Calculated properties

Calculations on the (N_Si + Vac_Si) complex in diamond cubic Si (Fd-3m) (charge 0, spin 1/2, about Cs symmetry, nucleus: Si with 4 Si at 2.34 to 2.38 Å, 5.9 Å from the atom with the most spin, mean of 2 alike) with PBEsol on HSE06 geometries yield a net spin on the atom (in its Voronoi cell) of 0.027 electrons.